Calculations on monoclinic EuCaBr₄ (P2/m) with HSE06 hybrid DFT yield a calculated layer band gap of 3.53 eV. Calculations on VBr3 (P-1) with r2SCAN+U+rVV10 yield a calculated layer band gap of 1.18 eV. Calculations on rhombohedral La₄S₃ (R3̄m) with r2SCAN+rVV10 yield a calculated layer band gap of 0.00 eV. With HSE06 hybrid DFT, we obtain for monoclinic PdFeBr₆ (C2/m) a calculated layer band gap of 1.01 eV.